pyrite-type PtAs2 / AM05 / theoretical smallest direct gap 0.995 eV
BeZnTe2 (space group Pmn21, No. 31), +2.4% uniaxial strain along [001] / HSE06 / theoretical smallest direct gap 2.770 eV